Computed values

According to optB86b-vdW, ZnCs2Ge3Te8 (space group P212121) has an enthalpy of formation of -0.4 eV/atom.
At the LAK level, foordite (tin niobate) shows an enthalpy of formation of -2.7 eV/atom.
At the HSE06 hybrid DFT level, Sn2K2S5 (space group C2/c) shows an enthalpy of formation of -0.8 eV/atom.
According to vdW-DF-cx, GaMnFe2 (space group Fm-3m) has an enthalpy of formation of -0.1 eV/atom.
In experiments on CaTiSiO5 (P21/c), the formation enthalpy is -2602.2 kJ/mol (298 K). According to r2SCAN meta-GGA, calcium titanium silicate (space group C2/c) has an enthalpy of formation of -3.3 eV/atom.
Experimentally, Na2Te (Fm-3m) has a formation enthalpy of -82 kcal/mol (CaF2 type, 298 K). According to BEEF-vdW, Na2Te (space group Fm-3m) has an enthalpy of formation of -1.0 eV/atom.
At the rVV10 level, kagome Bi5Ti3Cs shows an enthalpy of formation of -0.3 eV/atom.
As measured, PbMoO4 (I41/a) has a formation enthalpy of -1.817 eV/atom (wulfenite, 298.15 K). According to B3LYP, wulfenite (lead molybdate) (space group I41/a) has an enthalpy of formation of -2.0 eV/atom.